Simulation summary

- β-gallium oxide (C2/m), substitutional technetium impurity at the gallium site, charge +3, spin 1/2, on the Ga site with 4 O at a mean 1.84 Å, about Cs symmetry, nucleus: Tc with 4 O at 1.73 to 1.76 Å, part of the defect and with the most spin: DD-PBE0 on HSE06 geometries (remark: transition-metal guests' couplings missed their lab check; the orbital term is left out, and may be large) axial ⁹⁹Tc hyperfine coupling b (A∥ = a + 2b) 113 MHz